When tetragonal LuYLi2S4 [I-4m2] is calculated with r²SCAN-L, the V/N is 20 Å3/atom.
When rhombohedral Al2Ga5As3Sb4 [R3m] is calculated with SevenNet-0 (machine-learned potential), the V/N is 27 Å3/atom.
When rhombohedral ZnHg3STe3 [R3m] is calculated with PET-OMat-S (machine-learned potential), the bulk modulus K is 38 GPa.
When monoclinic W2BiNaS8 [C2/m] is calculated with hybrid DFT (HSE06), the crystal density is 5.007 g/cm3, the mean nearest-neighbor separation is 2.339 angstrom, the lattice parameter a is 12.26 angstrom, the cell parameter along the b axis is 13.39 angstrom, the unit-cell edge length c is 8.654 angstrom and the angle β between the conventional lattice vectors a and c is 126.9 degrees.
When Ni3Cd [Pmm2] is calculated with DFT (r2SCAN), the net magnetization is 0.4 μB per atom.
When orthorhombic BiCoLa2Ca [Imma] (+1% biaxial strain in the (001) plane, other dimensions held) is calculated with SevenNet-l3i5 (machine-learned potential), the strain energy is 1.743 meV per atom and the average of the two in-plane principal stresses (tension taken as positive) is 0.870 GPa.
We ran PET-OMat-S (machine-learned potential) on KAg2TlSe2 [P-3m1] and found that its V/N is 28 Å3/atom.
We ran DFT (PBEsol) on orthorhombic Al4N2AsSb [Pmm2] (remark: doubtful: the k-mesh, or the interpolation on it, may be too coarse) and found that its V/N is 16 Å3/atom.
We ran DFT (r2SCAN) on La5SbBi4 [I4/m] and found that its lattice parameter a is 10.49 angstrom, its unit-cell edge length c is 6.638 angstrom, its crystal density is 7.505 g/cm3, its mean nearest-neighbor separation is 3.304 angstrom, its minimum first-shell coordination distance d_min of La is 3.291 angstrom and its maximum first-shell La–neighbour separation r_max is 3.339 angstrom.
When orthorhombic AlIn2Sb3 [Cmmm] is calculated with DFT (PBEsol), the computed energy band gap is 0.0 eV.
When trigonal NiTiB [P-3m1] is calculated with MACE-MPA-0 (machine-learned potential), the V/N is 11 Å3/atom.
We ran DFT (r2SCAN) on Ba6Sr5CaMg4 [C2/m] (-1% biaxial strain in the (010) plane) and found that its D(E) averaged from about 0.4 eV below to about 0.4 eV above EF is 1.157 states/eV per atom and its average of the two in-plane principal stresses (tension taken as positive) is -0.214 GPa.